Computed values

1. ordered RuGe0.5Sn0.5 (space group No. 123), (110) face, 8.7 Å thick layer: optB88-vdW average DOS within approximately ±0.2 eV of the Fermi level 0.780 states/eV per atom
2. Hf3Sc2YN6 (space group No. 12), (010) face, 9.6 Å thick layer: r2SCAN average DOS within approximately ±0.2 eV of the Fermi level 0.479 states/eV per atom
3. BaRhPt2Ga4 (space group R-3m): BEEF-vdW average DOS within approximately ±0.2 eV of the Fermi level 0.490 states/eV per atom
4. Y2Zn2Al (space group P4/mbm), (100) surface, 10.4 Å film: r2SCAN average DOS within approximately ±0.2 eV of the Fermi level 0.892 states/eV per atom
5. InPt4 (space group No. 87), (100) face, 6.3 Å thick layer: r²SCAN+SOC (remark: doubtful) average DOS within approximately ±0.2 eV of the Fermi level 0.967 states/eV per atom
6. VP4 (space group No. 12), (001) face, 19.5 Å thick layer: r²SCAN-L average DOS within approximately ±0.2 eV of the Fermi level 0.386 states/eV per atom
7. GaIn2Mg3Ca3, (10-10) thin film, thickness: approx. 14 Å, indexing: ordered cell, substitution: Ba for outermost Ca: HISS (remark: doubtful) average DOS within approximately ±0.2 eV of the Fermi level 0.487 states/eV per atom
8. Mo2V (space group No. 12): r²SCAN+rVV10 average DOS within approximately ±0.2 eV of the Fermi level 0.523 states/eV per atom
9. Ga2In2N3As (space group No. 156): vdW-DF3-opt1 average DOS within approximately ±0.2 eV of the Fermi level 0.065 states/eV per atom
10. Ta3Mo4, (001) film, about 11 Å thick ({100} on the underlying cubic axes), with W for the outermost Mo: MS-PBEl average DOS within approximately ±0.2 eV of the Fermi level 1.522 states/eV per atom
11. AgTi, (101) thin film, approximately 14 Å thick, with Cd on the outermost Ag sites: PBEsol average DOS within approximately ±0.2 eV of the Fermi level 0.790 states/eV per atom
12. SnCu2Ca2 (space group No. 15), (010) face, 11.2 Å thick layer: HSE06 average DOS within approximately ±0.2 eV of the Fermi level 0.260 states/eV per atom
13. Y3AlSe2, (001) film, about 13 Å thick (on the ordered crystal's own axes), with La for the outermost Y: r2SCAN average DOS within approximately ±0.2 eV of the Fermi level 0.181 states/eV per atom
14. Y5SbBi4 (space group No. 71): SG4 average DOS within approximately ±0.2 eV of the Fermi level 0.163 states/eV per atom
15. CoFe2Mn3 (space group No. 35), (010) face, 3.9 Å thick layer: PBEsol (remark: doubtful) average DOS within approximately ±0.2 eV of the Fermi level 1.121 states/eV per atom, spin polarization around the Fermi energy -11.28 %, maximum local spin moment 2.832 μ_B
16. Ta3Zr2Ge4 (space group No. 14), (010) face, 6.9 Å thick layer: HSEsol average DOS within approximately ±0.2 eV of the Fermi level 0.468 states/eV per atom
17. AlCo2W (space group No. 123), (110) face, 5.7 Å thick layer: WC average DOS within approximately ±0.2 eV of the Fermi level 0.917 states/eV per atom
18. BiPdCa (space group No. 62), (100) face, 7.4 Å thick layer: PBEsol average DOS within approximately ±0.2 eV of the Fermi level 0.618 states/eV per atom
19. Rh2Ru (space group No. 164), (11-20) face, 6.7 Å thick layer: MS-PBEl average DOS within approximately ±0.2 eV of the Fermi level 1.418 states/eV per atom
20. Mo2W2V7 (space group No. 12), (001) face, 11.4 Å thick layer: PBEsol average DOS within approximately ±0.2 eV of the Fermi level 0.956 states/eV per atom
21. AuAg8 (space group I4/mmm), (110) surface, 6.1 Å film: v2-sregTM (remark: doubtful: the k-mesh, or the interpolation on it, may be too coarse) average DOS within approximately ±0.2 eV of the Fermi level 0.339 states/eV per atom
22. VW2Ta2C5 (space group No. 139), (110) face, 6.5 Å thick layer: r2SCAN average DOS within approximately ±0.2 eV of the Fermi level 0.525 states/eV per atom
23. MoZr2Ge2 (space group No. 127), (101) face, 9.9 Å thick layer: optPBE-vdW average DOS within approximately ±0.2 eV of the Fermi level 0.661 states/eV per atom
24. IrRuBaAs2 (space group No. 119): PBEsol average DOS within approximately ±0.2 eV of the Fermi level 0.475 states/eV per atom, Hill shear modulus 46.48 GPa, E_VRH 119.2 GPa, C11 193.7 GPa, C12 73.41 GPa, C13 56.84 GPa